{"formula": "Al2O3 on Si(001)", "case": "added P atom (bonded to 2 Si at 2.23 to 2.24 Å and 1 Al at 2.64 Å; 0.5 Å into the Si from the interface) at a Si dangling bond (backed by two Si and one O) with P in place of the Si (charge -2; 0.5 Å into the Si from the interface) in a stack", "xc": "HSE06 ΔSCF", "remark": "atoms' shifts narrowly missed their lab check; one small model of the interface; includes a wider rearrangement of the stack; the defect has rebonded away from its first site", "P 2p3/2 BE (vs. Si VBM, calibrated to one measured peak) [eV]": 126.71}